bare RuAl(110), surface Ru atom (bonded to 6 Al and 4 Ru, and to O of the adsorbate; 0.1 Å above the adsorbate-free surface's top heavy atom) beside intact adsorbed SiMe3(OH), coverage 1.00 per nm²; RPBE ΔSCF on r2SCAN+rVV10 geometries (remark: its lab check passed, but had no case like this); ΔBE(Ru 3d5/2) vs. the substrate peak: 0.09 eV